DFT results

SrTiO3 [P21/m], (010) surface, 7.7 Å film by TM (remark: doubtful: it includes the strain energy of another functional's geometry) -> specific surface energy 0.87 J/m²
TaPt14Cu [No. 123] by PET-OMat-S (machine-learned potential) -> ΔE_f -0.24 eV/atom
TiCo (001) [No. 63], 4.0 Å thick by LDA (remark: doubtful: it includes the strain energy of another functional's geometry) -> specific surface energy 2.39 J/m²
Sc3Ir2Zn [No. 123], Ir(Zn)^{×} defect, 24-atom simulation cell, with respect to the elemental phases by vdW-DF2 (remark: doubtful: it includes the strain energy of another functional's geometry) -> E_form -1.67 eV
Y2Mn2Ga2B [No. 12] by HSE -> density of states within about 0.4 eV of the Fermi energy 0.359 states/eV per atom
TiTaAl2 [No. 123], Ga(Al) defect, 1/16 substitution by r²SCAN -> unit cell dimension a 3.974 Å, c-axis lattice parameter 4.094 Å, avg. dopant–NN distance (12 neighbors) 2.839 Å, ΔV_atom/V_atom -0.192 %
Sc3In2AlN6 [Pm] by HSE -> theoretical largest gap near E_F 1.945 eV, theoretical energy gap between occupied and unoccupied states 1.945 eV
CsMnO6At [No. 149], Li(i)^{×} defect, 27-atom simulation cell by r²SCAN -> total spin magnetic moment of the cell 8 μB, highest spin moment of any atom 2.689 μB
ordered Zn0.25Cd0.75Se2 [No. 148] by LDA -> ΔE_f -0.32 eV/atom
CaMgF4 [No. 123] by DD-r2SCANH -> theoretical energy gap 11.74 eV
V3Cr5 (110) [No. 123], 4.0 Å thick by r²SCAN -> density of states within about 0.2 eV of the Fermi energy 1.720 states/eV per atom
Zr6RhAl2 [No. 189], Hg(Al) defect, 1/6 substitution by SevenNet-l3i5 (machine-learned potential) -> substitution energy 0.28 eV
YScPd [No. 189] by GGA-PBEsol -> density of states within about 0.2 eV of the Fermi energy 1.191 states/eV per atom
PbGe5Se6 [P-62m] by r2SCAN+rVV10 -> ΔE_f -0.09 eV/atom
BaAuGa [P213], (001) surface, 6.9 Å film by HISS (remark: doubtful: the gap is so narrow that the bands may be crossed or inverted) -> theoretical energy gap 0.12 eV
PdCu2Se4 [Imma], neutral Se-on-Pd antisite, 28-atom cell, from the pure elements by GGA-PBEsol -> E_form 1.34 eV
skippenite (Bi2Se2Te), Ta(Bi) defect, 1/14 substitution by LDA (remark: doubtful: it includes the strain energy of another functional's geometry) -> substitution energy 0.88 eV
NiPS (001) [No. 14], 10.9 Å thick by HSE -> theoretical energy gap 0.00 eV
Pd3Cu3Sn2 [Pmmm] by r²SCAN -> V/N 15.0 Å^3/atom
ScAgGe (11-20) [No. 187], 6.5 Å thick by r²SCAN -> density of states within about 0.2 eV of the Fermi energy 0.528 states/eV per atom
Pt3Se4Te2 [R3] by LDA -> density of states within about 0.4 eV of the Fermi energy 0.335 states/eV per atom
HfVSi2O7 [No. 5], Se(O) defect (site 1 of 4), 1/21 substitution by r2SCAN+D3(BJ)-ATM -> substitution energy 5.66 eV
Hf2Ir [No. 227] by PET-OMAD-S (machine-learned potential) -> G_VRH 47.03 GPa, polycrystalline Young's modulus (Hill) 128.1 GPa, C11 225.4 GPa, C12 118.3 GPa, C44 43.12 GPa, Voigt-Reuss-Hill Poisson ratio ν_VRH 0.361
Zr4C3Si [No. 194], C(i)^{×} defect, 64-atom simulation cell by r²SCAN -> maximum host-atom displacement 0.052 Å
Zr3Cr8Al [P3m1], W substituting for Zr (next to 12 Cr and 4 Zr), 1 in 9 by r2SCAN-L -> density of states within about 0.4 eV of the Fermi energy 0.988 states/eV per atom
ordered PdGeS2Te0.5Se0.5 [No. 8] by LDA -> effective mass of electrons 0.33 m_e
NbNi3 [R-3m], (0001) surface, 12.8 Å film by HSE -> density of states within about 0.2 eV of the Fermi energy 0.303 states/eV per atom
PdCrO4 [No. 65] by TM (remark: doubtful: it includes the strain energy of another functional's geometry) -> ΔE_f -1.20 eV/atom
Zr4CuSe4S4 [F-43m] by HSEsol -> theoretical energy gap 0.00 eV
ordered Mg0.25Hg0.75Se0.5Te0.5 [No. 35], As(Se) defect, 1/8 substitution by r²SCAN -> substitution energy 1.49 eV
RhTeBr [C2/m] by PET-OMAD-S+D3(BJ) (machine-learned potential) (remark: doubtful: it relaxed to a cell whose proportions differ from the given one's by over 8%) -> ΔE_f -0.49 eV/atom
Hf3AlN [No. 63], Pb(Al) defect, 1/6 substitution by HSE -> density of states within about 0.4 eV of the Fermi energy 0.365 states/eV per atom